Computed values

CdGeCS (Pmm2), fixed ZnGeCS cell; PBEsol; lowest q = 0 optical phonon frequency ν_opt (minus sign if imaginary): 77.63 cm-1
La₄N₂Te₃ (Pnnm); PBE; lowest q = 0 optical phonon frequency ν_opt (minus sign if imaginary): 29.45 cm-1